DFT results

PBE+D3(BJ) predicts that ordered Ga$_{0.5}$Al$_{0.5}$As$_{0.5}$Sb$_{0.5}$ [No. 156] ((0001) plane strained biaxially by +2%) (remark: doubtful: the gap is so narrow that the bands may be crossed or inverted) has a calculated smallest direct gap of 0.144 eV.

AM05 predicts that PbCdSeTe [No. 160] (ε_[0001] = -0.8%, uniaxial) (remark: doubtful: the gap is so narrow that the bands may be crossed or inverted) has a calculated band gap of 0.03 eV.

AM05 predicts that gallium monophosphide [No. 194] (remark: doubtful: it includes the strain energy of another functional's geometry) has an energy of formation of -0.02 eV per atom. Measurements on GaP (sphalerite, F-43m) find a formation enthalpy of -24.4 kcal/mol, or -0.529 eV/atom (298 K, dissociation pressure).

SevenNet-0 (machine-learned potential) predicts that cubic Laves phase MgZn$_2$ has a lowest optical phonon at the zone centre (negative if imaginary) of 62.12 cm⁻¹.

PET-MAD-S 1.6 (machine-learned potential) gives YAl$_2$InN$_4$ [No. 65] a volume of 11.3 Å³ per atom.

r2SCAN gives Sr2TiRuO6 [P4/mmm] (+1.2% biaxial strain in the (100) plane) a net moment of 0.20 μB per atom.

PBE predicts that calcite-type scandium orthoborate ((11-20) plane strained biaxially by -2%) has a strain normal to the (11-20) plane of 1.426 %.

GFN1-xTB (tight binding) predicts that ordered Ge$_{0.5}$Si$_{2.5}$C [No. 160] (+2% (0001) biaxial strain, out-of-plane dimension fixed) (remark: doubtful: it relaxed to a cell whose proportions differ from the given one's by over 8%) has an energy relative to the unstrained cell of 8.930 meV/atom and a mean in-plane stress, positive in tension of 4.423 GPa.

r2SCAN predicts that kesterite-type Cu$_2$HgSnS$_4$ has an energy of formation of -0.40 eV per atom.

PET-OMat-S (machine-learned potential) gives AuCuCo$_2$As$_2$ [No. 115] (remark: without LO-TO splitting) a top optical phonon of 265 cm⁻¹.

PBE predicts that GeTe [F-43m] has an energy relative to the rocksalt structure of 231.1 meV/atom.

PET-MAD-S 1.6 (machine-learned potential) predicts that SrLuAl$_4$Ge$_4$ [No. 10] ((001) plane strained biaxially by +2.4%) has an energy relative to the unstrained cell of 9.569 meV/atom and a mean in-plane stress, positive in tension of 2.887 GPa.

PBE gives ordered Mg$_{0.5}$Zn$_{0.5}$WO$_4$ [No. 3] ((001) plane strained biaxially by -1%) an energy relative to the unstrained cell of 1.841 meV/atom and a mean in-plane stress, positive in tension of -2.362 GPa.

LDA gives Ti3Zr3C4 [P3m1] an energy of formation of -0.72 eV per atom.

GW (G0W0@LDA) predicts that HfO2 [P42/nmc] (+0.75% biaxial strain in the (001) plane) has a calculated band gap of 6.35 eV. In the lab, unstrained HfO2 (phase not stated) shows a band gap of 5.8 eV (approximate value).

r2SCAN predicts that Hf$_3$CrN$_4$ [No. 221] (fixed Hf$_3$TiN$_4$ cell) has a calculated band gap of 0.00 eV.